Simulation summary

Q: What does HISS give for a K₂HgTe₂(010) slab [C2/m] (14.1-Å-thick slab)?
A: The E_vac − E_VBM is 5.41 eV.

Task: estimate the DFT (r2SCAN) result for SrNiCuSi [P-6m2].
Answer: a-axis lattice constant 4.060 Å and cell length c 10.58 Å

Task: estimate the DFT (LDA) result for a CaPtP(110) slab [Pmc2₁] (11.5-Å-thick slab).
Answer: E_vac − E_VBM 3.80 eV

Task: estimate the DFT-PBEsol result for Ir_Co in Co₂ZrSi₂ [I4/mmm] (doped with 10% iridium).
Answer: density of electronic states g(E) within roughly 0.4 eV on either side of the Fermi level 0.547 states/eV per atom

Task: estimate the hybrid DFT (HSE06) result for C_N (site 2 of 3) in In₆N₃PAs₂ [Cm] (substitution level 1/9) (remark: doubtful).
Answer: substitution energy E_sub 1.88 eV

Q: What does DFT-PBEsol give for neutral V_Ir (site 2 of 2) in Ir₂Ni [Pnma] (cell size N_atoms = 24)?
A: The density of electronic states g(E) within roughly 0.4 eV on either side of the Fermi level is 1.375 states/eV per atom.

Task: estimate the rev-vdW-DF2 result for SnPtSe₄ [P-3m1].
Answer: a-axis lattice constant 3.826 Å and cell length c 11.04 Å

Task: estimate the DFT (r2SCAN) result for ordered CdSi₀.₅Ge₀.₅P₂ [I-4].
Answer: me* 0.26 m_0

Task: estimate the DFT (r2SCAN) result for a thin (010)-oriented layer of Ru₂PtGa₃ (parent-cubic {110} orientation, with a thickness of about 13 Å).
Answer: work function 4.75 eV

Task: estimate the hybrid DFT (HSE06) result for the (010) surface of Zr2Ti3C5 [Immm] (8.9 Å film).
Answer: density of electronic states g(E) within roughly 0.2 eV on either side of the Fermi level 0.121 states/eV per atom

Q: What does rev-vdW-DF2 give for a neutral C interstitial in Ta6AlGe [Pm-3] (32-atom cell)?
A: The density of electronic states g(E) within roughly 0.4 eV on either side of the Fermi level is 0.910 states/eV per atom.

Q: What does DFT (r2SCAN) give for neutral Si_Mg in BaMg₂AgSi [I4mm] (cell size N_atoms = 25)?
A: The avg. 1NN radial relaxation around the defect (+ outward, − inward) is -0.070 Å and the maximum displacement of a host atom from its unrelaxed position is 0.187 Å.

Task: estimate the HISS result for V₂W₆CN₇ [P3m1].
Answer: density of electronic states g(E) within roughly 0.4 eV on either side of the Fermi level 0.341 states/eV per atom

Q: What does SG4 give for TaMo₂B₂ [P4/mbm]?
A: The density of electronic states g(E) within roughly 0.4 eV on either side of the Fermi level is 0.456 states/eV per atom.

Task: estimate the PET-OMat-S+D3(BJ) (machine-learned potential) result for AlGeO3 [P-31m].
Answer: average volume per atom 11.8 Å³/atom

Task: estimate the SevenNet-l3i5 (machine-learned potential) result for neutral V_Al (next to 3 Al, 12 Fe and 1 Nb) in NbFe₈Al₃ [P3m1] (36-atom supercell, referenced to the pure elements).
Answer: defect formation enthalpy ΔHf 2.82 eV